DFT results

BaZnGe3 in I4mm was studied in BLYP (remark: doubtful: it includes the strain energy of another functional's geometry), where its formation energy per atom equals -0.29 eV per atom.

The (100) surface plane of Au₂ScY₂ in P4/mbm (11.9 Å thick film) was studied in PBEsol, where its density of states within about 0.2 eV of the Fermi energy equals 1.119 states/eV per atom.

Within HSE12s, the (110) surface plane of InRh₂Fe in Fm3̄m (4.4 Å thick film) is found to have a calculated electronic band gap of 0.00 eV.

PbAg₂Br₄ in C2/m was studied in HSE06 (remark: doubtful: it includes the strain energy of another functional's geometry), where its formation energy per atom equals -0.75 eV per atom.

Within TM, the (010) surface plane of BiSn₂SbTe₅ in Cm (12.4 Å thick film) (remark: doubtful: it includes the strain energy of another functional's geometry) is found to have a surface energy of 0.24 J/m².

Within r2SCAN, a substitutional tantalum impurity at the niobium site (14-fold site) in Nb₆CP₂ in C2/m (site fraction 1/18) is found to have a density of states within about 0.4 eV of the Fermi energy of 0.428 states/eV per atom.

Within r2SCAN, the (112̄0) surface plane of ordered Mg₀.₄Zn₀.₆S₀.₂Te₀.₈ in R3m (6.4 Å thick film) is found to have a calculated min. direct gap of 2.452 eV.

The neutral copper vacancy (4-fold site) in Cu₂MgO₄ in Imma (28 atoms per supercell) was studied in r2SCAN+D3(BJ)-ATM, where its density of states within about 0.4 eV of the Fermi energy equals 0.443 states/eV per atom, its degree of spin polarisation around EF equals -54.26 %, its total magnetic moment per cell equals 2.178 Bohr magnetons and its maximum atom-resolved spin moment equals 0.702 Bohr magnetons.

Within B1WC, the neutral sodium vacancy (site 2 of 2) in TlLaNa₂I₆ in R3 (30 atoms per supercell) is found to have a calculated widest gap in the density of states around EF of 3.059 eV, a total magnetic moment per cell of 0.999 Bohr magnetons and a maximum atom-resolved spin moment of 0.197 Bohr magnetons.

Within r2SCAN, Ga₅InTe₄S₂ in Cm (remark: doubtful: it includes the strain energy of another functional's geometry) is found to have a formation energy per atom of -0.51 eV per atom.

The (100) surface plane of Cu₄Au₂Pt₃ in C2/m (16.0 Å thick film) was studied in HSE06, where its density of states within about 0.2 eV of the Fermi energy equals 0.270 states/eV per atom.

Within PBEsol, a neutral Ga vacancy in Mg2Ir2Ga in P4/mbm (40-atom cell, from the pure elements) (remark: doubtful) is found to have a formation energy E_f of 3.84 eV.

Within MVS, Ag substituting for Cu in Ba2IrCu in R3m (1 in 7) is found to have a density of states within about 0.4 eV of the Fermi energy of 0.644 states/eV per atom.

Within r2SCAN, AgBaSi in P6₃/mmc is found to have a cell parameter a of 4.432 Å, a c lattice constant of 9.897 Å, a crystallographic density Dx of 5.392 g/cm³, a mean NN distance of 2.892 Å and a minimum atomic pair distance r_min of 2.559 Å.

Within r2SCAN+D3(BJ), ScInS3 in Cc is found to have a cell parameter a of 3.866 Å, a cell length b of 19.00 Å and a c lattice constant of 6.326 Å.

The (100) surface plane of GaTaSc in P4/nmm (9.7 Å thick film) was studied in BEEF-vdW, where its density of states within about 0.2 eV of the Fermi energy equals 0.935 states/eV per atom.

Within PBEsol, the neutral carbon vacancy (next to 3 Al and 3 Zr) in Zr₂HfAl₄C₆ in R3̄m (52 atoms per supercell) is found to have a density of states within about 0.4 eV of the Fermi energy of 0.164 states/eV per atom.

Within vdW-DF3-opt1, a substitutional zinc impurity at the molybdenum site (site 1 of 2) in MoN in P6₃/mmc (site fraction 1/16) (remark: doubtful: it includes the strain energy of another functional's geometry) is found to have a ΔE_sub of 1.65 eV.

Within PBEsol, the (101) surface plane of SnCa₄P in P4/mmm (16.4 Å thick film) is found to have a density of states within about 0.2 eV of the Fermi energy of 0.468 states/eV per atom.

A substitutional zinc impurity at the copper site in Cu₂La₂O₅ in Pbam (site fraction 1/8) was studied in optB88-vdW, where its density of states within about 0.4 eV of the Fermi energy equals 0.228 states/eV per atom.

Within optB88-vdW, the (11-20) surface of Mg4PtSi2 in R-3m (6.6 Å film) (remark: doubtful: it includes the strain energy of another functional's geometry) is found to have a surface energy of 1.10 J/m².

A sheet of TaHf₂S₅Te in Cm (1-layer) was studied in HSEsol, where its calculated electronic band gap equals 0.00 eV.

The (100) surface plane of CoCuLuP₂ in I4̄m2 (3.8 Å thick film) was studied in PBEsol, where its E_vac − EF equals 4.56 eV.

Within HSE06, a neutral H interstitial in AgAl5 in P4/mmm (24-atom cell) (remark: doubtful) is found to have a density of states within about 0.4 eV of the Fermi energy of 0.290 states/eV per atom.

Neutral antisite gold on the gallium sublattice (4-fold site) in Ga₂ZnAuCa in Imm2 (pure-element reservoirs, 25-atom supercell) was studied in r2SCAN, where its formation energy E_f equals 0.03 eV.

The (110) surface plane of AlNb₂Ta in P4/mmm (9.5 Å thick film) was studied in PBEsol, where its surface energy equals 2.32 J/m².

GaOsCo₃ in Cm was studied in optPBE-vdW, where its formation energy per atom equals 0.04 eV per atom.

Within LDA, the (100) surface plane of BiSc₅ in Cmmm (8.9 Å thick film) (remark: doubtful: it includes the strain energy of another functional's geometry) is found to have a surface energy of 1.31 J/m².

Within PBEsol, a substitutional zinc impurity at the germanium site (site 3 of 3) in AgPt₃La₂Ge₄ in C222 (site fraction 1/12) is found to have a ΔE_sub of 0.84 eV.

Pd3Cu2 in P4/mmm was studied in r2SCAN, where its volume equals 13.6 Å^3/atom.

Pd substituting for Rh in RhSn2 in I4/mcm (1 in 8) was studied in PBEsol, where its density of states within about 0.4 eV of the Fermi energy equals 0.373 states/eV per atom.

Within AM05, W₁₁NbTa₄ in P4̄m2 (remark: doubtful: it includes the strain energy of another functional's geometry) is found to have a formation energy per atom of -0.08 eV per atom.